DFT results

SrSn3 (space group R-3m), r2SCAN structure; HSE06; v_F (Fermi-surface average) 6.85 ×10⁵ m/s
LaCuAl3 (space group I4mm), r2SCAN structure; LAK; v_F (Fermi-surface average) 7.97 ×10⁵ m/s
D024 TiPd3 (space group P63/mmc, No. 194), at the r2SCAN equilibrium geometry; LAK; v_F (Fermi-surface average) 4.34 ×10⁵ m/s
beta-LiSn, at the r2SCAN equilibrium geometry; HSE06; v_F (Fermi-surface average) 10.1 ×10⁵ m/s
B2 ScAg (space group Pm-3m), r2SCAN structure; LAK; v_F (Fermi-surface average) 6.07 ×10⁵ m/s
AuCu3-type lanthanum tristannide, at the r2SCAN equilibrium geometry; LAK; v_F (Fermi-surface average) 10.4 ×10⁵ m/s
Zr2Ni2In (space group P4/mbm, No. 127), at the r2SCAN equilibrium geometry; PBEsol; v_F (Fermi-surface average) 3.72 ×10⁵ m/s
TiPtSi (space group Pnma), r2SCAN structure, axes b < a < c; r2SCAN+SOC; v_F (Fermi-surface average) 2.20 ×10⁵ m/s
CuSe (space group Cmcm), r2SCAN structure, axes a < b < c; LAK; v_F (Fermi-surface average) 5.06 ×10⁵ m/s
Mo3B2 (space group P4/mbm), r2SCAN structure; r2SCAN; v_F (Fermi-surface average) 6.01 ×10⁵ m/s
ZrCoP (space group Pnma), r2SCAN structure, axes b < a < c; LAK; v_F (Fermi-surface average) 2.45 ×10⁵ m/s
ScAu2In (space group Fm-3m), r2SCAN structure; PBEsol; v_F (Fermi-surface average) 8.08 ×10⁵ m/s
B2 ZrOs, at the r2SCAN equilibrium geometry; LAK; v_F (Fermi-surface average) 9.27 ×10⁵ m/s
Cu3AsS4 (space group P-43m, No. 215), at the r2SCAN equilibrium geometry; HSE06; v_F (Fermi-surface average) 3.80 ×10⁵ m/s
Mo6SbS8 (space group R-3, No. 148), at the r2SCAN equilibrium geometry; PBEsol; v_F (Fermi-surface average) 2.01 ×10⁵ m/s
tetragonal Nb5Ge3, at the r2SCAN equilibrium geometry; r2SCAN+SOC; v_F (Fermi-surface average) 3.38 ×10⁵ m/s
LuCd3 (space group Cmcm, No. 63), at the r2SCAN equilibrium geometry, lattice constants ordered c < a < b; HSE06; v_F (Fermi-surface average) 9.16 ×10⁵ m/s
LiLaGe2 (space group Pnma), r2SCAN structure, axes b < a < c; r2SCAN; v_F (Fermi-surface average) 3.96 ×10⁵ m/s
delta′-dititanium nitride (space group I41/amd, No. 141), at the r2SCAN equilibrium geometry; PBEsol; v_F (Fermi-surface average) 3.39 ×10⁵ m/s
ThCr2Si2-type BaRh2As2, at the r2SCAN equilibrium geometry; LAK; v_F (Fermi-surface average) 5.03 ×10⁵ m/s
C15b MgCu4Sn, at the r2SCAN equilibrium geometry; LAK; v_F (Fermi-surface average) 8.53 ×10⁵ m/s
Hf2In5 (space group P4/mbm, No. 127), at the r2SCAN equilibrium geometry; r2SCAN+SOC; v_F (Fermi-surface average) 4.93 ×10⁵ m/s
AlB2-type ZrB2 (space group P6/mmm), r2SCAN structure; r2SCAN+SOC; v_F (Fermi-surface average) 9.58 ×10⁵ m/s
YIr2Si2 (space group I4/mmm, No. 139), at the r2SCAN equilibrium geometry; HSE06; v_F (Fermi-surface average) 8.33 ×10⁵ m/s